Computed values

When orthorhombic Co2BeAl4 (space group Cmmm, #65) is calculated with a learned potential, harmonic, on a structure that the potential relaxed and DFT didn't, the frequency of the softest zone-centre optic mode with a machine-learning interatomic potential (negative when imaginary) is 164 1/cm, the highest Γ-point phonon frequency without LO-TO splitting (machine-learning potential) is 511 1/cm, the MLIP-predicted frequency of the softest cell-doubling mode (negative for an unstable mode) is 89 1/cm, the largest imaginary phonon frequency from a machine-learning potential (given as negative, 0 if none) is 0 1/cm, the phonon ω_max (MLIP) is 514 1/cm and the average vibrational frequency calculated with a machine-learned force field is 279 1/cm. We ran a learned potential, harmonic, on a structure that the potential relaxed and DFT didn't on tetragonal Ba4NiO5 (space group P4/nmm, #129) and found that its frequency of the softest zone-centre optic mode with a machine-learning interatomic potential (negative when imaginary) is 32 1/cm, its highest Γ-point phonon frequency without LO-TO splitting (machine-learning potential) is 537 1/cm, its MLIP-predicted frequency of the softest cell-doubling mode (negative for an unstable mode) is 16 1/cm, its largest imaginary phonon frequency from a machine-learning potential (given as negative, 0 if none) is 0 1/cm, its phonon ω_max (MLIP) is 597 1/cm and its average vibrational frequency calculated with a machine-learned force field is 205 1/cm. We ran a learned potential, harmonic, on a structure that the potential relaxed and DFT didn't on orthorhombic Ta3W2B5 (space group Cmcm, #63) and found that its frequency of the softest zone-centre optic mode with a machine-learning interatomic potential (negative when imaginary) is 131 1/cm, its highest Γ-point phonon frequency without LO-TO splitting (machine-learning potential) is 658 1/cm, its MLIP-predicted frequency of the softest cell-doubling mode (negative for an unstable mode) is 77 1/cm, its largest imaginary phonon frequency from a machine-learning potential (given as negative, 0 if none) is 0 1/cm, its phonon ω_max (MLIP) is 689 1/cm and its average vibrational frequency calculated with a machine-learned force field is 370 1/cm. When triclinic La3NdNi2Ti2O12 (space group P-1, #2) is calculated with a learned potential, harmonic, on a structure that the potential relaxed and DFT didn't, the frequency of the softest zone-centre optic mode with a machine-learning interatomic potential (negative when imaginary) is 62 1/cm, the highest Γ-point phonon frequency without LO-TO splitting (machine-learning potential) is 750 1/cm, the MLIP-predicted frequency of the softest cell-doubling mode (negative for an unstable mode) is 47 1/cm, the largest imaginary phonon frequency from a machine-learning potential (given as negative, 0 if none) is 0 1/cm, the phonon ω_max (MLIP) is 759 1/cm and the average vibrational frequency calculated with a machine-learned force field is 327 1/cm. We ran a learned potential, harmonic, on a structure that the potential relaxed and DFT didn't on monoclinic La2YTa3O12 (space group C2/c, #15) and found that its frequency of the softest zone-centre optic mode with a machine-learning interatomic potential (negative when imaginary) is 74 1/cm, its highest Γ-point phonon frequency without LO-TO splitting (machine-learning potential) is 827 1/cm, its MLIP-predicted frequency of the softest cell-doubling mode (negative for an unstable mode) is 51 1/cm, its phonon ω_max (MLIP) is 852 1/cm and its upper-to-lower edge frequency ratio of the lowest phonon band gap (machine-learning potential, 1 if no gap) is 1.01. We ran a learned potential, harmonic, on a structure that the potential relaxed and DFT didn't on hexagonal YRu3B2 (space group P6/mmm, #191) (element: Y) and found that its frequency of the softest zone-centre optic mode with a machine-learning interatomic potential (negative when imaginary) is 30 1/cm, its highest Γ-point phonon frequency without LO-TO splitting (machine-learning potential) is 629 1/cm, its MLIP-predicted frequency of the softest cell-doubling mode (negative for an unstable mode) is 45 1/cm, its largest imaginary phonon frequency from a machine-learning potential (given as negative, 0 if none) is 0 1/cm, its phonon ω_max (MLIP) is 699 1/cm and its average vibrational frequency calculated with a machine-learned force field is 270 1/cm. We ran a learned potential, harmonic, on a structure that the potential relaxed and DFT didn't on Y2GaPb5 (space group P4/mmm) (element: Y) and found that its frequency of the softest zone-centre optic mode with a machine-learning interatomic potential (negative when imaginary) is 45 1/cm, its highest Γ-point phonon frequency without LO-TO splitting (machine-learning potential) is 143 1/cm, its MLIP-predicted frequency of the softest cell-doubling mode (negative for an unstable mode) is 21 1/cm, its largest imaginary phonon frequency from a machine-learning potential (given as negative, 0 if none) is 0 1/cm, its phonon ω_max (MLIP) is 143 1/cm and its average vibrational frequency calculated with a machine-learned force field is 76 1/cm. When tetragonal NiAl8Ge (space group P4/mmm, #123) is calculated with a learned potential, harmonic, on a structure that the potential relaxed and DFT didn't, the frequency of the softest zone-centre optic mode with a machine-learning interatomic potential (negative when imaginary) is -37 1/cm, the highest Γ-point phonon frequency without LO-TO splitting (machine-learning potential) is 310 1/cm, the MLIP-predicted frequency of the softest cell-doubling mode (negative for an unstable mode) is -34 1/cm, the largest imaginary phonon frequency from a machine-learning potential (given as negative, 0 if none) is -37 1/cm and the phonon ω_max (MLIP) is 337 1/cm.